Simulation summary

HSE06 hybrid DFT predicts that the (100) surface plane of Al1 In4 P1 Sb4 [Imm2] (8.9 Å film) has a calculated Eg of 1.4 eV.

WC predicts that the (100) surface plane of ordered GaAs0.5Sb0.5 [P21] (11.4 Å film) has a N(E) within ~0.2 eV of EF of 0.233 states/eV per atom.

MEAM (force field) predicts that Co1 Pt5 [Cmmm] has a wavenumber of the lowest-lying optical phonon at the Brillouin zone centre (negative if imaginary) of 105.9 cm⁻¹.

r2SCAN meta-GGA gives Cs3 O4 Pt1 [I4/mmm] an a-axis length of 6.813 angstrom, a c-axis lattice parameter of 7.798 angstrom, a theoretical density of 6.034 g/cm3, a nearest-neighbor distance averaged over all atoms of 2.330 angstrom and a minimum atomic pair distance r_min of 1.883 angstrom.